amorphous HfO₂ film surface with an areal OH density of 6.7/nm², reaction [C2H5O]* + HfCp(NMe2)3 → NMe2* + [C2H5O]Hf(C5H5)(NMe2)2 (HfCp(NMe2)3 = (cyclopentadienyl)tris(dimethylamido)hafnium) at a full inhibitor layer of ethanol (bound by EtOH + OH* → C2H5O* + H2O; 5.9 per nm²), 1.19 nm² supercell
functional: r2SCAN+rVV10
remark: not checked against measurements; one patch of a glass that a learned potential made
net reaction energy with reactants and products at infinite separation: 0.58 eV

clean (001) surface of C54-type TiSi₂, reaction HfCl4 → HfCl3* + Cl* at a full inhibitor layer of aniline (bound by aniline → C6H6N* + H*; 4.5 per nm²), 1.57 nm² supercell
functional: r2SCAN+rVV10
remark: not checked against measurements; the inhibitors move aside, over an unknown barrier; the slab has a lower form
reaction energy to the adsorbed products, relative to the separated reactants: 1.28 eV

model native oxide of Cu: Cu₂O(100), bridging OH coverage 5.6 per nm², reaction [C2H3O2]* + MoCl5 → Cl* + [C2H3O2]MoCl4* at a full inhibitor layer of acetic acid (bound by AcOH + OH* → C2H3O2* + H2O; 5.6 per nm²), 1.43 nm² supercell
functional: optB88-vdW//r2SCAN+rVV10
remark: not checked against measurements
reaction energy to the adsorbed products, relative to the separated reactants: -0.70 eV

Mo(110) (clean surface), reaction Ta(NtBu)(NMe2)3 → Ta(NMe2)3* + NtBu* (Ta(NtBu)(NMe2)3 = (tert-butylimido)tris(dimethylamido)tantalum), 1.12 nm² supercell
functional: optB88-vdW//r2SCAN+rVV10
remark: not checked against measurements
ΔE, separated reactants → adsorbed products, annealed surface: -4.41 eV

CH₃O_ads → HCHO_ads + H_ads on silicon-terminated tetragonal MoSi₂(112)
functional: rev-vdW-DF2
remark: not checked against measurements
energy change of the surface reaction, each species adsorbed on its own: 0.35 eV

acetylacetonate release CuO(acac)* → CuO* + acac* on copper (111), acac: acetylacetonate
functional: RPBE//rev-vdW-DF2
remark: this method puts whole depositions too far uphill
energy change of the surface reaction, each species adsorbed on its own: 0.81 eV

reaction of adsorbed cyclo[CCH(O)CH₂CH₂CCHCH₂CH₂] with adsorbed O to adsorbed cyclo[CCH(O)CH₂CH₂CCHCH₂CH] and OH on Ru(0001)
functional: optB88-vdW//rev-vdW-DF2
remark: not checked against measurements
energy change of the surface reaction, each species adsorbed on its own: 0.45 eV

SiCl_ads + H_ads → HCl_ads + Si_ads on silicon-terminated PtSi(011) (lattice constants b < a < c)
functional: rev-vdW-DF2
remark: not checked against measurements
energy change of the surface reaction, each species adsorbed on its own: 1.69 eV

elementary step NH₂* → NH* + H* on NH-precovered Rh(111) (6.0 NH/nm²), surface cell area 1.01 nm²
functional: optB88-vdW//rev-vdW-DF2
remark: not checked against measurements
energy change of the surface reaction, each species adsorbed on its own: 0.13 eV

silicon (100)-(2×1) with a single chlorine on each dimer atom, etch step (*Si)2(*SiCl)Si• + F2(g) → (*Si)2(*SiCl)SiF + F(g) (the dangling bond taking F from F2), 1.18 nm² surface cell
functional: RPBE//r2SCAN+rVV10
remark: not checked against measurements; its electronic state is in doubt; other bonds change too
reaction energy from the separated reactants to the adsorbed products, before desorption: -6.70 eV
desorption energy of the gaseous reaction product: 3.14 eV

H-covered diamond(111), reaction H* + H* → H2(g) (recombinative desorption) at two neighbouring top atoms (C-H and C-H), 0.88 nm² supercell
functional: rev-vdW-DF2//r2SCAN+rVV10
remark: not checked against measurements
reaction energy ΔE with the products at infinite separation: 4.25 eV

the reaction SiCl2* → SiCl* + Cl* on Ni/Si-terminated NiSi(111) precovered with 3.5 Cl per nm², 1.16 nm² cell
functional: r2SCAN+rVV10//rev-vdW-DF2
remark: not checked against measurements
energy change of the surface reaction, each species adsorbed on its own: -0.71 eV

OSiO(ads) → SiO(ads) + O(ads) on Al-terminated Al₃Ti(110)
functional: r2SCAN+rVV10//rev-vdW-DF2
remark: not checked against measurements; the surface itself rearranges
energy change of the surface reaction, each species adsorbed on its own: -0.08 eV

O-covered TiN(111) (1 ML O in the sites the next N layer would occupy), 1/3 of the O carrying H, reaction O-H* + Ru(EtCp)(NC4H4) → O-Ru(NC4H4)* + EtCpH (Ru(EtCp)(NC4H4) = (ethylcyclopentadienyl)(pyrrolyl)ruthenium), 0.93 nm² supercell
functional: optB88-vdW//r2SCAN+rVV10
remark: not checked against measurements
reaction energy to the adsorbed products, relative to the separated reactants: 0.54 eV
net reaction energy with reactants and products at infinite separation: 1.08 eV
reaction energy for desorption of the gaseous product: 0.54 eV

amorphous Al₂O₃ film surface with an areal OH density of 7.2/nm², reaction SiPh(OMe)3 → SiPh(OMe)2* + OMe* (SiPh(OMe)3 = trimethoxy(phenyl)silane), 2.22 nm² supercell
functional: r2SCAN+rVV10
remark: not checked against measurements; a product has no bond to the surface, and might desorb; one patch of a glass that a learned potential made; the slab has a lower form
reaction energy to the adsorbed products, relative to the separated reactants: -1.21 eV

H-covered Si₀.₂₅Ge₀.₇₅(001)-2×1, reaction H* + H* → H2(g) (recombinative desorption) at neighbouring atoms of two dimers in one row (Si-H and Si-H), 2.51 nm² surface cell
functional: r2SCAN+rVV10
remark: not checked against measurements; one random arrangement of the alloy
reaction energy ΔE_r to the isolated products: 2.33 eV
ΔE(ads. products), pre-desorption reaction energy: 2.29 eV
energy cost of desorbing the gaseous product from the surface: 0.04 eV

AlN(0001) fully covered by NH₂ and NH₃ in a 3:1 ratio, one per top Al site, reaction N-H* + Ru(EtCp)(NC4H4) → N-Ru(EtCp)* + pyrrole (Ru(EtCp)(NC4H4) = (ethylcyclopentadienyl)(pyrrolyl)ruthenium), 1.00 nm² supercell
functional: rev-vdW-DF2//r2SCAN+rVV10
remark: not checked against measurements; the polar slab has an unscreened field
ΔE_r for non-interacting reactants going to non-interacting products, with the surface annealed: 0.88 eV

SiOCH model surface of methylated a-SiO₂ (2.8 Si-CH₃/nm², 1.4 OH/nm²), reaction O-[C10H23Si]* + Ru(EtCp)2 → O-Ru(EtCp)* + [C10H23Si]EtCp (Ru(EtCp)2 = bis(ethylcyclopentadienyl)ruthenium) at a full inhibitor layer of (dimethylamino)dimethyl(octyl)silane (bound by SiMe2(nOct)(NMe2) + H* → SiC10H23* + C2H7N; 0.7 per nm²), 1.45 nm² supercell
functional: rev-vdW-DF2//r2SCAN+rVV10
remark: not checked against measurements; one patch of a glass that a learned potential made; the slab may have a lower form
reaction energy to the adsorbed products, relative to the separated reactants: 2.77 eV
net reaction energy with reactants and products at infinite separation: 3.61 eV

PH₂_ad → PH_ad + H_ad on δ-Ni₂Si (100) (Ni-terminated, axes b < a < c)
functional: optB88-vdW//rev-vdW-DF2
remark: not checked against measurements
energy change of the surface reaction, each species adsorbed on its own: 0.22 eV

surface reaction NH₃* → NH₂* + H* on the Si-terminated MnP-type RhSi(011) surface (axes b < a < c)
functional: optB88-vdW//rev-vdW-DF2
remark: not checked against measurements
energy change of the surface reaction, each species adsorbed on its own: -0.13 eV

bare silicon (001) wafer surface, 2×1 reconstructed, reaction GeH4(g) → GeH3* + H* (dissociative adsorption) at neighbouring atoms of two dimers in one row (bare Ge and bare Ge), 2.36 nm² surface cell
functional: rev-vdW-DF2//r2SCAN+rVV10
remark: not checked against measurements; a state with two lone dangling bonds may have a lower, spin-polarized form
overall reaction energy, from the separated reactants to the product: -1.17 eV

the reaction SiCl* + H* → HCl* + Si* on Si-terminated TaSi2(10-12)
functional: r2SCAN+rVV10//rev-vdW-DF2
remark: not checked against measurements
energy change of the surface reaction, each species adsorbed on its own: 1.56 eV

OSG (SiCOH) with one methyl group per Si atom (modeled as Si₂₂C₂₂O₃₃H₆₆), reaction Si-CH3 + H2 → Si-H + CH4 of one molecule with one Si-CH3 bond, attack on Si bonded to 2 O and 2 C, cleaving one 1.86 Å bond to C that carries 3 H and 1 Si, at 110°, 111° and 112° to that bond, site chosen for low TS energy
functional: rev-vdW-DF2 on r2SCAN+rVV10 geometries
remark: the same calculation in r2SCAN+rVV10 missed its lab check on reaction energies; the glass is a bond-switching model
ΔE_rxn (vs. free molecule + empty glass, by-product removed to the gas phase, negative = favourable): -0.03 eV

Langmuir–Hinshelwood reaction of Ir(acac)2 with atomic oxygen to give Ir(CH₃C(O)CC(CH₃)O)(acac)* and OH* on the Ir(211) facet, acac: acetylacetonate
functional: RPBE//rev-vdW-DF2
remark: this method puts whole depositions too far uphill
energy change of the surface reaction, each species adsorbed on its own: -0.42 eV